Computed values

CsCu3O2 in P-3m1 / DFT (PBEsol) (remark: without LO-TO splitting) / top zone-centre optical mode 626 cm⁻¹
TiMoGe$_2$Si$_2$ in Amm2, no. 38, under uniaxial strain of +2% in the [001] direction / DFT (r2SCAN) (remark: without LO-TO splitting) / top zone-centre optical mode 336 cm⁻¹